First-principles data

C7H3F2As (space group P21/m), at 2 GPa
functional: HSE12s
calculated band gap: 2.64 eV

Cs$_2$Rb$_2$AgAuP$_2$ (space group C2), under +3.6% shear between [010] and [100]
functional: HSE06
⟨d$_{NN}$⟩: 3.001 Å
shortest center-to-vertex distance in the P coordination polyhedron: 2.405 Å
d$_{max}$ from P to its first coordination shell: 2.452 Å

LiVRuSi (space group F-43m)
functional: PBEsol+DMFT
largest lasting magnetic moment of any d shell in the paramagnetic regime: 0.062 Bohr magnetons
maximum equal-time d-shell moment: 1.829 Bohr magnetons

Ga7AlTe2Se6 (space group P3m1), +2% uniaxial strain along [1-100], other dimensions held
functional: rev-vdW-DF2
calculated minimum vertical band gap: 0.354 eV